Crystal & Symmetry & Theory & Remark & Highest optical phonon frequency at Γ [cm⁻¹] \\
\hline
scandium aluminate & P21/m, no. 11 & r2SCAN+D3(BJ) & without LO-TO splitting & 821 \\
Cu2Se2TeZr & Imm2, no. 44 & PET-MAD-S 1.6 (machine-learned potential) & without LO-TO splitting & 271 \\